Computed values

| crystal | symmetry | system | functional | electronic DOS in a window of about ±0.4 eV centered on the Fermi energy [states/eV per atom] |
|---|---|---|---|---|
| AlTa3C2 MAX phase | - | substitutional Hf on the Ta site (3-fold site), 16.7% Hf | HSE03 | 0.251 |
| Al3Cu2Pd | P4/mmm | - | DFT-PBEsol | 0.226 |